Compound & Space group & System & Method & Remark & Result \\
\hline
In$_{2}$GaAl$_{2}$Sb$_{5}$ & #44 & - & DFT (LDA) & doubtful: it includes the strain energy of another functional's geometry & ΔH$_{f}$ -0.12 eV/atom \\
Li3Ga2 & R-3m & (0001) surface, 4.6 Å film & PET-OMAD-S (machine-learned potential) & - & specific surface energy 0.69 J/m² \\
Cd$_{3}$S$_{2}$Se & #156 & (11$\bar{2}$0) surface plane, slab thickness = 8.5 Å & revPBE & doubtful: it includes the strain energy of another functional's geometry & specific surface energy 0.24 J/m² \\
In$_{2}$Ga$_{3}$AsN$_{4}$ & #1 & - & DFT-r2SCAN & - & m$_{e}$* 0.07 m₀ \\